DFT results

## NiSi (nickel monosilicide) in Pnma, randomly distributed In_Si substitutional defects, concentration 6% on the silicon sublattice, 3.1 per 100 sites overall
PBEsol results
typical In–In nearest-neighbor distance: 4.57 Å
typical nearest-neighbor distance from In to Si: 2.80 Å
typical nearest-neighbor distance from In to Ni: 2.47 Å
typical Si–Si nearest-neighbor distance: 2.65 Å
typical nearest-neighbor distance from Si to Ni: 2.27 Å
typical Ni–Ni nearest-neighbor distance: 2.62 Å